Computed values

Sr3HfSnO7 (space group I4mm), +2.25% biaxial strain parallel to (001) by MACE-MPA-0 (machine-learned potential) -> strain energy 11.37 meV/atom, average in-plane normal stress (+ tensile, − compressive) 5.202 GPa